DFT results

Within r2SCAN + spin-orbit coupling, holes in BaZrN2 in P4/nmm is found to have a thermopower at 900 K for a doping level of 1e+18 cm⁻³ of 748 μV/K, a thermopower at 900 K for a doping level of 1e+19 cm⁻³ of 552 μV/K, a thermopower at 900 K for a doping level of 1e+20 cm⁻³ of 359 μV/K and a thermopower at 900 K for a doping level of 1e+21 cm⁻³ of 188 μV/K. Holes in YBO3 in Cmcm was studied in HSE06 + spin-orbit coupling, where its thermopower at 900 K for a doping level of 1e+18 cm⁻³ equals 803 μV/K, its thermopower at 900 K for a doping level of 1e+19 cm⁻³ equals 604 μV/K, its thermopower at 900 K for a doping level of 1e+20 cm⁻³ equals 406 μV/K and its thermopower at 900 K for a doping level of 1e+21 cm⁻³ equals 207 μV/K. Holes in Sc2(CO3)3 in I2_13 was studied in r2SCAN + spin-orbit coupling (remark: The holes are so heavy that they may hop rather than move in bands, which the calculation assumes), where its thermopower at 900 K for a doping level of 1e+18 cm⁻³ equals 875 μV/K, its thermopower at 900 K for a doping level of 1e+19 cm⁻³ equals 676 μV/K, its thermopower at 900 K for a doping level of 1e+20 cm⁻³ equals 478 μV/K and its thermopower at 900 K for a doping level of 1e+21 cm⁻³ equals 278 μV/K. Holes in wurtz-stannite Ag2CdSnS4 was studied in HSE06 + spin-orbit coupling, where its thermopower at 900 K for a doping level of 1e+18 cm⁻³ equals 690 μV/K, its thermopower at 900 K for a doping level of 1e+19 cm⁻³ equals 492 μV/K, its thermopower at 900 K for a doping level of 1e+20 cm⁻³ equals 302 μV/K and its thermopower at 900 K for a doping level of 1e+21 cm⁻³ equals 151 μV/K. Negative charge carriers (e⁻) in BaAl2O4 in Ama2 was studied in r2SCAN + spin-orbit coupling, where its thermopower at 900 K for a doping level of 1e+18 cm⁻³ equals -540 μV/K, its thermopower at 900 K for a doping level of 1e+19 cm⁻³ equals -343 μV/K and its thermopower at 900 K for a doping level of 1e+20 cm⁻³ equals -160 μV/K. Within HSE06 + spin-orbit coupling, negative charge carriers (e⁻) in In2GaAlTe4 in C2 is found to have a thermopower at 900 K for a doping level of 1e+18 cm⁻³ of -286 μV/K, a thermopower at 900 K for a doping level of 1e+19 cm⁻³ of -461 μV/K, a thermopower at 900 K for a doping level of 1e+20 cm⁻³ of -308 μV/K and a thermopower at 900 K for a doping level of 1e+21 cm⁻³ of -113 μV/K. Within HSE06 + spin-orbit coupling, negative charge carriers (e⁻) in C2H3KS3 in P2_1/c is found to have a thermopower at 900 K for a doping level of 1e+18 cm⁻³ of -768 μV/K, a thermopower at 900 K for a doping level of 1e+19 cm⁻³ of -569 μV/K, a thermopower at 900 K for a doping level of 1e+20 cm⁻³ of -371 μV/K and a thermopower at 900 K for a doping level of 1e+21 cm⁻³ of -168 μV/K. Within HSE06 + spin-orbit coupling, negative charge carriers (e⁻) in SrSnSi3O9 in P-6c2 is found to have a thermopower at 900 K for a doping level of 1e+18 cm⁻³ of -547 μV/K, a thermopower at 900 K for a doping level of 1e+19 cm⁻³ of -350 μV/K and a thermopower at 900 K for a doping level of 1e+20 cm⁻³ of -168 μV/K. Within r2SCAN + spin-orbit coupling, electrons in BaSr3Bi2O in I4mm (remark: The undoped crystal's own electrons and holes change the coefficient by 10 μV/K or more up to 10¹⁸ per cm³ at 900 K, and the second set's often at heavier doping and lower temperature too. Those values hang on the gap, and on giving electrons and holes the same relaxation time. r2SCAN usually makes a gap too narrow. HSE06 gives these bands a gap of 0.68 eV) is found to have a thermopower at 900 K for a doping level of 1e+18 cm⁻³ of -184 μV/K, a thermopower at 900 K for a doping level of 1e+19 cm⁻³ of -282 μV/K and a thermopower at 900 K for a doping level of 1e+20 cm⁻³ of -130 μV/K. Within r2SCAN + spin-orbit coupling, holes in YS2 in C2/m is found to have a thermopower at 900 K for a doping level of 1e+18 cm⁻³ of 773 μV/K, a thermopower at 900 K for a doping level of 1e+19 cm⁻³ of 574 μV/K, a thermopower at 900 K for a doping level of 1e+20 cm⁻³ of 377 μV/K and a thermopower at 900 K for a doping level of 1e+21 cm⁻³ of 191 μV/K. Holes in LiIrSn4 in I4/mcm was studied in HSE06 + spin-orbit coupling, where its thermopower at 900 K for a doping level of 1e+18 cm⁻³ equals -14 μV/K, its thermopower at 900 K for a doping level of 1e+19 cm⁻³ equals -14 μV/K, its thermopower at 900 K for a doping level of 1e+20 cm⁻³ equals -10 μV/K and its thermopower at 900 K for a doping level of 1e+21 cm⁻³ equals 26 μV/K. Within r2SCAN + spin-orbit coupling, negative charge carriers (e⁻) in β-PtO2 (remark: The undoped crystal's own electrons and holes change the coefficient by 10 μV/K or more up to 10¹⁸ per cm³ at 600 K and up to 10²⁰ at 900 K, and the second set's often at heavier doping and lower temperature too. Those values hang on the gap, and on giving electrons and holes the same relaxation time. r2SCAN usually makes a gap too narrow. HSE06 gives these bands a gap of 2.04 eV) is found to have a thermopower at 900 K for a doping level of 1e+18 cm⁻³ of -132 μV/K, a thermopower at 900 K for a doping level of 1e+19 cm⁻³ of -336 μV/K, a thermopower at 900 K for a doping level of 1e+20 cm⁻³ of -462 μV/K and a thermopower at 900 K for a doping level of 1e+21 cm⁻³ of -274 μV/K. Within HSE06 + spin-orbit coupling, electrons in alpha-NaVO3 in C2/c (remark: The electrons are so heavy that they may hop rather than move in bands, which the calculation assumes) is found to have a thermopower at 900 K for a doping level of 1e+18 cm⁻³ of -911 μV/K, a thermopower at 900 K for a doping level of 1e+19 cm⁻³ of -713 μV/K, a thermopower at 900 K for a doping level of 1e+20 cm⁻³ of -514 μV/K and a thermopower at 900 K for a doping level of 1e+21 cm⁻³ of -315 μV/K. Within HSE06 + spin-orbit coupling, negative charge carriers (e⁻) in WZ InP is found to have a thermopower at 900 K for a doping level of 1e+18 cm⁻³ of -349 μV/K, a thermopower at 900 K for a doping level of 1e+19 cm⁻³ of -172 μV/K and a thermopower at 900 K for a doping level of 1e+20 cm⁻³ of -102 μV/K. Negative charge carriers (e⁻) in Ca2As in I4/mmm was studied in r2SCAN + spin-orbit coupling (remark: The undoped crystal's own electrons and holes change the coefficient by 10 μV/K or more up to 10²⁰ per cm³ at 300 K, up to 10²⁰ at 600 K and up to 10²¹ at 900 K, and the second set's often at heavier doping and lower temperature too. Those values hang on the overlap, and on giving electrons and holes the same relaxation time. r2SCAN can close a real gap. HSE06 gives these bands a gap of 0.39 eV), where its thermopower at 900 K for a doping level of 1e+18 cm⁻³ equals -34 μV/K, its thermopower at 900 K for a doping level of 1e+19 cm⁻³ equals -35 μV/K, its thermopower at 900 K for a doping level of 1e+20 cm⁻³ equals -43 μV/K and its thermopower at 900 K for a doping level of 1e+21 cm⁻³ equals -72 μV/K. Within HSE06 + spin-orbit coupling, holes in Sn4GeSe5 in I4 is found to have a thermopower at 900 K for a doping level of 1e+18 cm⁻³ of 15 μV/K, a thermopower at 900 K for a doping level of 1e+19 cm⁻³ of 154 μV/K, a thermopower at 900 K for a doping level of 1e+20 cm⁻³ of 229 μV/K and a thermopower at 900 K for a doping level of 1e+21 cm⁻³ of 100 μV/K. Electrons in SrNiTeO6 in P312 was studied in r2SCAN+U + spin-orbit coupling, where its thermopower at 900 K for a doping level of 1e+18 cm⁻³ equals -814 μV/K, its thermopower at 900 K for a doping level of 1e+19 cm⁻³ equals -615 μV/K, its thermopower at 900 K for a doping level of 1e+20 cm⁻³ equals -417 μV/K and its thermopower at 900 K for a doping level of 1e+21 cm⁻³ equals -220 μV/K. Holes in defect chalcopyrite CdGa2Se4 was studied in r2SCAN + spin-orbit coupling, where its thermopower at 900 K for a doping level of 1e+18 cm⁻³ equals 733 μV/K, its thermopower at 900 K for a doping level of 1e+19 cm⁻³ equals 535 μV/K, its thermopower at 900 K for a doping level of 1e+20 cm⁻³ equals 341 μV/K and its thermopower at 900 K for a doping level of 1e+21 cm⁻³ equals 163 μV/K. Within r2SCAN + spin-orbit coupling, holes in Ti3O3N2 in Cmcm is found to have a thermopower at 900 K for a doping level of 1e+18 cm⁻³ of 661 μV/K, a thermopower at 900 K for a doping level of 1e+19 cm⁻³ of 464 μV/K, a thermopower at 900 K for a doping level of 1e+20 cm⁻³ of 275 μV/K and a thermopower at 900 K for a doping level of 1e+21 cm⁻³ of 139 μV/K. Within r2SCAN + spin-orbit coupling, negative charge carriers (e⁻) in Ca2Ti7O16 in R-3 (remark: The electrons are so heavy that they may hop rather than move in bands, which the calculation assumes) is found to have a thermopower at 900 K for a doping level of 1e+18 cm⁻³ of -879 μV/K, a thermopower at 900 K for a doping level of 1e+19 cm⁻³ of -681 μV/K, a thermopower at 900 K for a doping level of 1e+20 cm⁻³ of -482 μV/K and a thermopower at 900 K for a doping level of 1e+21 cm⁻³ of -283 μV/K. Within HSE06 + spin-orbit coupling, holes in Ru2SbAs3 in Pm is found to have a thermopower at 900 K for a doping level of 1e+18 cm⁻³ of 242 μV/K, a thermopower at 900 K for a doping level of 1e+19 cm⁻³ of 439 μV/K, a thermopower at 900 K for a doping level of 1e+20 cm⁻³ of 287 μV/K and a thermopower at 900 K for a doping level of 1e+21 cm⁻³ of 140 μV/K. Holes in Zr2NiRuSb2 in I-42d was studied in r2SCAN + spin-orbit coupling (remark: The undoped crystal's own electrons and holes change the coefficient by 10 μV/K or more up to 10¹⁸ per cm³ at 600 K and up to 10¹⁹ at 900 K, and the second set's often at heavier doping and lower temperature too. Those values, of which some even have their sign reversed, hang on the gap, and on giving electrons and holes the same relaxation time. HSE06 gives these bands a gap of 0.83 eV), where its thermopower at 900 K for a doping level of 1e+18 cm⁻³ equals -44 μV/K, its thermopower at 900 K for a doping level of 1e+19 cm⁻³ equals 347 μV/K, its thermopower at 900 K for a doping level of 1e+20 cm⁻³ equals 378 μV/K and its thermopower at 900 K for a doping level of 1e+21 cm⁻³ equals 213 μV/K. Within HSE06 + spin-orbit coupling, negative charge carriers (e⁻) in Ba2Ti3O8 in C2/m is found to have a thermopower at 900 K for a doping level of 1e+18 cm⁻³ of -812 μV/K, a thermopower at 900 K for a doping level of 1e+19 cm⁻³ of -614 μV/K, a thermopower at 900 K for a doping level of 1e+20 cm⁻³ of -416 μV/K and a thermopower at 900 K for a doping level of 1e+21 cm⁻³ of -217 μV/K. Within r2SCAN + spin-orbit coupling, negative charge carriers (e⁻) in Mg3Ta6O11 in P-3m1 (remark: The undoped crystal's own electrons and holes change the coefficient by 10 μV/K or more up to 10¹⁹ per cm³ at 600 K and up to 10²⁰ at 900 K, and the second set's often at heavier doping and lower temperature too. Those values hang on the gap, and on giving electrons and holes the same relaxation time. r2SCAN usually makes a gap too narrow. HSE06 gives these bands a gap of 1.17 eV) is found to have a thermopower at 900 K for a doping level of 1e+18 cm⁻³ of -89 μV/K, a thermopower at 900 K for a doping level of 1e+19 cm⁻³ of -165 μV/K, a thermopower at 900 K for a doping level of 1e+20 cm⁻³ of -316 μV/K and a thermopower at 900 K for a doping level of 1e+21 cm⁻³ of -146 μV/K.